Computed values

compound; system; theory; remark; result
In-Ga-Zn oxide (amorphous, 2:1:1 metal atomic ratio); "O vacancy with one H 2.0 Å away (charge 0; as H on metal; the missing O was bonded to 1 In, 1 Ga and 1 Zn; the metals nearest to the vacant site are Ga at 1.7 Å, In at 2.3 Å, Zn at 2.6 Å, Zn at 2.9 Å and Ga at 3.4 Å)"; r2SCAN; "not checked against measurements; a learned potential made the glass; this form is never the stable one in HSE06"; "root-mean-square width of the entire electron spin resonance spectrum arising from indium, gallium and hydrogen hyperfine interactions 102.7 mT; square root of the second central moment of the full EPR spectrum due to In, Ga and H hyperfine interactions without the nucleus contributing most 15.1 mT; spin PR (fraction of the ~170-atom supercell) 0.029"
amorphous InGaZnO4 (cooled at 270 K/ps); "O vacancy holding one H (charge 0; as H on metal; the missing O was bonded to 2 In and 1 Zn; nearest metals In at 2.0 Å, Zn at 2.1 Å, In at 2.6 Å, Ga at 3.2 Å and Ga at 3.3 Å)"; r2SCAN; "not checked against measurements; a learned potential made the glass; it may ionize in a larger cell; this form is never the stable one in HSE06"; "root-mean-square width of the entire electron spin resonance spectrum arising from indium, gallium and hydrogen hyperfine interactions 639.4 mT; square root of the second central moment of the full EPR spectrum due to In, Ga and H hyperfine interactions without the nucleus contributing most 51.5 mT; spin PR (fraction of the ~170-atom supercell) 0.035"
non-crystalline In-Ga oxide of metal composition In:Ga = 1:2; "O vacancy with one H 2.5 Å away (charge 0; as H on metal; the missing O was bonded to 1 In and 3 Ga; the metals nearest to the vacant site are Ga at 1.8 Å, Ga at 2.0 Å, Ga at 2.3 Å, In at 2.6 Å and Ga at 3.2 Å)"; r2SCAN; "not checked against measurements; a learned potential made the glass; this form is never the stable one in HSE06"; "root-mean-square width of the entire electron spin resonance spectrum arising from indium, gallium and hydrogen hyperfine interactions 84.7 mT; square root of the second central moment of the full EPR spectrum due to In, Ga and H hyperfine interactions without the nucleus contributing most 14.2 mT; spin PR (fraction of the ~180-atom supercell) 0.034"
In-Ga-Zn oxide (amorphous, 1:1:4 metal atomic ratio); O vacancy (charge +1); r2SCAN; "not checked against measurements; a learned potential made the glass; such forms are almost never the stable ones; some sites may ionize in a larger cell"; "square root of the second central moment of the full In, Ga and H EPR hyperfine pattern (mean over 22 sites) 71.5 mT; square root of the second central moment of the full In, Ga and H EPR hyperfine pattern, minimum over 22 sites 3.4 mT; maximum standard deviation of the full EPR spectrum due to In, Ga and H hyperfine coupling among 22 sites 402.8 mT; 1σ dispersion across 22 sites of the root-mean-square width of the complete electron paramagnetic resonance spectrum from In, Ga and H hyperfine couplings 91.0 mT"
non-crystalline In-Zn oxide of metal composition In:Zn = 1:1; "O vacancy with one H 2.7 Å away (charge 0; as H on metal; the missing O was bonded to 2 In and 1 Zn; the metals nearest to the vacant site are In at 1.7 Å, Zn at 2.1 Å, In at 2.2 Å, In at 3.1 Å and Zn at 3.7 Å)"; r2SCAN; "not checked against measurements; a learned potential made the glass; this form is never the stable one in HSE06"; "root-mean-square width of the entire electron spin resonance spectrum arising from indium, gallium and hydrogen hyperfine interactions 221.1 mT; square root of the second central moment of the full EPR spectrum due to In, Ga and H hyperfine interactions without the nucleus contributing most 7.6 mT; spin PR (fraction of the ~160-atom supercell) 0.044"
In-Ga-Zn oxide (amorphous, 1:3:6 metal atomic ratio); "O vacancy holding one H (charge 0; with one electron trapped on metals)"; HSE06 on r2SCAN geometries; "not checked against measurements; a learned potential made the glass; such forms are almost never the stable ones; some sites may ionize in a larger cell"; "square root of the second central moment of the full In, Ga and H EPR hyperfine pattern (mean over 28 sites) 140.9 mT; square root of the second central moment of the full In, Ga and H EPR hyperfine pattern, minimum over 28 sites 2.7 mT; maximum standard deviation of the full EPR spectrum due to In, Ga and H hyperfine coupling among 28 sites 719.4 mT; 1σ dispersion across 28 sites of the root-mean-square width of the complete electron paramagnetic resonance spectrum from In, Ga and H hyperfine couplings 198.3 mT"
amorphous In-Ga-Zn oxide (In:Ga:Zn = 1:4:1); "O vacancy with one H 2.2 Å away (charge 0; as H on metal; the missing O was bonded to 3 Ga; the metals nearest to the vacant site are Ga at 1.6 Å, Ga at 1.7 Å, Ga at 2.4 Å, Ga at 3.7 Å and Ga at 3.7 Å)"; HSE06 on r2SCAN geometries; "not checked against measurements; a learned potential made the glass; this form is never the stable one in HSE06"; "root-mean-square width of the entire electron spin resonance spectrum arising from indium, gallium and hydrogen hyperfine interactions 67.6 mT; square root of the second central moment of the full EPR spectrum due to In, Ga and H hyperfine interactions without the nucleus contributing most 13.3 mT; spin PR (fraction of the ~170-atom supercell) 0.029"
non-crystalline In-Zn oxide of metal composition In:Zn = 5:1; "O vacancy with one H 3.6 Å away (charge 0; as H on metal; the missing O was bonded to 4 In; the metals nearest to the vacant site are In at 2.0 Å, In at 2.2 Å, In at 2.4 Å, In at 2.5 Å and In at 3.5 Å)"; LAK on r2SCAN geometries; "not checked against measurements; a learned potential made the glass; it may ionize in a larger cell; this form is never the stable one in HSE06"; "root-mean-square width of the entire electron spin resonance spectrum arising from indium, gallium and hydrogen hyperfine interactions 171.1 mT; square root of the second central moment of the full EPR spectrum due to In, Ga and H hyperfine interactions without the nucleus contributing most 87.0 mT; spin PR (fraction of the ~170-atom supercell) 0.099"
non-crystalline In-Ga oxide of metal composition In:Ga = 1:1; "O vacancy with one H 3.2 Å away (charge 0; as H on metal; the missing O was bonded to 1 In and 2 Ga; the metals nearest to the vacant site are In at 1.6 Å, Ga at 2.0 Å, Ga at 2.7 Å, Ga at 3.5 Å and In at 3.7 Å)"; HSE06 on r2SCAN geometries; "not checked against measurements; a learned potential made the glass; this form is never the stable one in HSE06"; "root-mean-square width of the entire electron spin resonance spectrum arising from indium, gallium and hydrogen hyperfine interactions 518.1 mT; square root of the second central moment of the full EPR spectrum due to In, Ga and H hyperfine interactions without the nucleus contributing most 9.3 mT; spin PR (fraction of the ~180-atom supercell) 0.025"
amorphous Ga2O3; O vacancy (charge +1); r2SCAN; "not checked against measurements; a learned potential made the glass; such forms are almost never the stable ones; some sites may ionize in a larger cell; some sites aren't minima in HSE06"; "square root of the second central moment of the full In, Ga and H EPR hyperfine pattern (mean over 36 sites) 108.9 mT; square root of the second central moment of the full In, Ga and H EPR hyperfine pattern, minimum over 36 sites 51.0 mT; maximum standard deviation of the full EPR spectrum due to In, Ga and H hyperfine coupling among 36 sites 208.1 mT; 1σ dispersion across 36 sites of the root-mean-square width of the complete electron paramagnetic resonance spectrum from In, Ga and H hyperfine couplings 38.5 mT"
amorphous Ga-Zn oxide (Ga:Zn = 2:1); "O vacancy holding one H (charge 0; with one electron trapped on metals)"; LAK on r2SCAN geometries; "not checked against measurements; a learned potential made the glass; such forms are almost never the stable ones; some sites may ionize in a larger cell; some sites aren't minima in HSE06"; "square root of the second central moment of the full In, Ga and H EPR hyperfine pattern (mean over 26 sites) 106.6 mT; square root of the second central moment of the full In, Ga and H EPR hyperfine pattern, minimum over 26 sites 42.3 mT; maximum standard deviation of the full EPR spectrum due to In, Ga and H hyperfine coupling among 26 sites 171.8 mT; 1σ dispersion across 26 sites of the root-mean-square width of the complete electron paramagnetic resonance spectrum from In, Ga and H hyperfine couplings 36.4 mT"